Simulation summary

WSeTe (space group P-3m1), sheet, 2 layers by rVV10 => valence band maximum below the vacuum level 4.3 eV
K2 Nb1 O6 Ta1 (space group #123), neutral potassium vacancy, 30-atom cell by DFT (PBEsol) (remark: doubtful) => total magnetic moment per cell 0.348 Bohr magnetons, maximum spin magnetic moment on a single atom 0.022 Bohr magnetons
zinc-blende InAs (space group F-43m), neutral Cu interstitial, 32-atom cell by TPSS => calculated highest occupied to lowest unoccupied eigenvalue gap 0.000 eV
Ir3 Ru1 Si8 (space group #65) by MACE-MPA-0 (machine-learned potential) => bulk modulus B0 183 GPa
Cd4SeS3 (space group P-43m) by revPBE+D3(BJ) => ΔHf -0.7 eV atom⁻¹
Nb1 S2 Se2 W1 (space group #8), 2D sheet, 2 layers by PBE+D3(BJ) => cleaving energy 0.7 J/m2
Sn2STe (space group Cm), (010) surface, 4.3 Å film by DFT (PBEsol) => average nearest-neighbor distance 2.698 angstrom, geometric slab thickness excluding atomic radii 2.104 angstrom, shortest interatomic distance 2.610 angstrom
Mo3 S4 Te2 (space group #8), 2D sheet, 1 layer by PBE+D3(BJ) => ΔHf -0.6 eV atom⁻¹
Hf1 S1 Te1 (space group #156), 2D sheet, 3 layers by r2SCAN meta-GGA => density of states within about 0.2 eV of the Fermi energy 0.149 states/eV per atom
Al2 Cu3 Ni3(11-20) surface (space group #166), 8.1 Å film by MACE-MPA-0 (machine-learned potential) => specific surface energy 1.7 J/m2
N1 Nb1 Ta1(100) surface (space group #129), 4.7 Å film by DFT-LDA => density of states within about 0.2 eV of the Fermi energy 0.803 states/eV per atom
Ge2SSe (space group Pm), As substituting for Se (site 2 of 3), 12.5% As by r2SCAN+rVV10 => unit cell dimension a 4.445 angstrom, lattice constant b 7.361 angstrom, lattice constant c 10.82 angstrom, average distance from the dopant site to its 3 nearest neighbors 2.513 angstrom, relative change in volume per atom -1.653 %
In4GaAlAs6 (space group P1), neutral Al interstitial, 24-atom cell, from the pure elements by DFT-LDA (remark: doubtful) => ΔEf 1.6 eV
sodium niobium oxide(11-20) surface (space group #161), 11.0 Å film by DFT (PBEsol) => electron affinity (EA) 4.0 eV
IrPtNi2Si4 (space group Pm), Ge substituting for Si (next to 2 Ir, 3 Ni and 1 Pt), 25% Ge by r2SCAN+rVV10 => density of states within about 0.4 eV of the Fermi energy 0.295 states/eV per atom
marcasite-type iron diselenide (space group #58), neutral interstitial iron, 24-atom cell by DFT (PBE) (remark: doubtful) => largest atomic shift in the host crystal 0.193 angstrom
rock-salt TiN (space group Fm-3m) by DFT (PBEsol) => density of states within about 0.2 eV of the Fermi energy 0.420 states/eV per atom, average Fermi velocity 7.111 10⁵ m/s
Mo2 Ta1 W1 (space group #10) by DFT (PBE) => bulk modulus B0 256 GPa
Ni3Fe (space group Pmmn) by DFT (PBE) => density of states within about 0.2 eV of the Fermi energy 0.845 states/eV per atom, spin polarization around the Fermi energy -62.11 %, maximum spin magnetic moment on a single atom 2.810 Bohr magnetons [experimental value: Fe0.25Ni0.75 (Pm-3m): ordered moment = 3.1 μB (single crystal, for Fe, 300 K, atomically ordered, neutron scattering)]
CoIr2Si6 (space group Immm) by r2SCAN meta-GGA => density of states within about 0.4 eV of the Fermi energy 0.337 states/eV per atom
silicon dioxide, film, in (0001) orientation,, about 9 Å thick, with Se for the outermost O by WC => valence band maximum below the vacuum level 6.4 eV
rutile iridium dioxide, phosphorus incorporated on the oxygen sublattice, 1 in 16 by revPBE => substitution energy 2.2 eV
Ga1 In1 Se2 (space group #156), 2D sheet, 2 layers by PBE+D3(BJ) => calculated Eg 1.0 eV
Al2 Si2 Y1(11-20) surface (space group #164), 10.4 Å film by RPBE (remark: doubtful: it includes the strain energy of another functional's geometry) => specific surface energy 0.9 J/m2